First-principles data

silicon-I, aluminum on a lattice site adjacent to indium on a lattice site, charge -1, spin 1/2, about C3v symmetry, nucleus: Si with 4 Si at 2.35 to 2.36 Å, 5.81 Å from the atom with the most spin, mean of 3 alike by HSE (remark: the isotropic part lacks core polarization) → smallest-magnitude principal value of the ²⁹Si hyperfine tensor -7.32 MHz, intermediate-magnitude principal value of the ²⁹Si hyperfine tensor -7.60 MHz, ²⁹Si HF tensor principal value A_ii (largest in magnitude) -12.2 MHz
the reaction Mo((CH3)3CNH)((CH3)3CN)(NH2)* → Mo((CH3)3CNH2)((CH3)3CN)(NH)* on Mo/N-terminated β-Mo2N(001) by rev-vdW-DF2 → N-H bond length in the transition state (breaking bond) 1.28 Å, length of the forming N-H bond in the transition state 1.33 Å, absolute value of the transition-state imaginary frequency, frozen slab 1414 cm⁻¹, total net Bader charge of the adsorbed species in the TS geometry -0.76 e, ZPE correction to the forward barrier -0.18 eV
aqueous cleavage of the Si-O bond of Si(OH)2-O in the ring Si(OH)2O(SiH2O)2 (a cluster model of strained SiO2) by water (helped by H3PO4), associative attack at 1 molar etchant, with 3 more water molecules included explicitly by LC-ωPBE-D3(BJ)/SMD//B3LYP-D4 (remark: this method missed its lab check) → ΔG‡ at 25 °C (maximum rise in G from the reactants or any prior minimum) 77.9 kJ mol⁻¹, log10 of the Eyring rate constant per bond (s⁻¹) at 25 °C and 1 M etchant -0.9
elementary step CH₃CH₂CHC* + * → CH₃CHCHC* + H* on Mo₃Si(110) with Si termination by optB88-vdW//rev-vdW-DF2 (remark: not checked against measurements) → ΔE_rxn (species adsorbed separately) 0.33 eV
SiHOC(CH₃)(CHC(CH₃)(O))* on Ru(101̄5) by RPBE//rev-vdW-DF2 (remark: the same calculation in rev-vdW-DF2 missed its lab check; a bond is so stretched that an adsorbate may be little more than its pieces; some starts fell apart, so it may be short-lived) → formation energy ΔE_f with respect to gaseous CH₄, H₂O, SiH₄ and H₂ 3.85 eV
HfO2 (Pca21), N on O's site next to a vacancy of O, in its lowest form at each charge by HSE (remark: not checked against measurements) → lowest of the three principal elastic dipole components, charge -1, Fermi level pinned to the VBM (positive = lattice dilation) -1.2 eV, intermediate principal value of the elastic dipole tensor (positive = expansive) for charge state -1, Fermi level at the VBM -0.3 eV, maximum principal elastic dipole, charge -1, E_F − E_VBM = 0 (positive for expansion) 4.1 eV
HfF₂⁻ formation by electron attachment to gas-phase HfF₃ with loss of a neutral fluorine atom by ωB97M-V//ωB97X-D3(BJ) (remark: not checked against measurements) → 0 K thermochemical threshold energy 5.78 eV
amorphous SiO2 with 4.1 OH per nm², MoO2Cl2 adsorbed on a full inhibitor layer of butanoic acid (bound by nPrCOOH + OH* → C4H7O2* + H2O; 3.4 per nm²), 1.45 nm² cell by r2SCAN+rVV10 (remark: not checked against measurements; one patch of a glass that a learned potential made; the slab has a lower form) → ΔE_ads for the molecularly adsorbed state (negative = stable) -0.79 eV